First-principles data

zincite (zinc monoxide), aluminum dopant on a zinc site next to a sodium dopant on a zinc site, charge 0, C1 symmetry, local vibrational mode: the 5th highest of 7, in a phonon gap
functional: r2SCAN
kinetic energy distribution (KED) fraction for the Al atom in the defect: 0.26
fractional contribution to the mode kinetic energy from a Na atom in the neighbourhood of the defect: 0.12
fraction of the mode's kinetic energy on one O atom 1.75 Å from the defect Al atom: 0.12
fraction of the mode's kinetic energy on one O atom 1.80 Å from the defect Al atom: 0.07
proportion of the vibrational mode's kinetic energy carried by an O neighbour 1.79 Å away from the Al of the defect (greater share of 2 such neighbours): 0.07
proportion of the vibrational mode's kinetic energy carried by an O neighbour 1.79 Å away from the Al of the defect (lesser share of 2 such neighbours): 0.05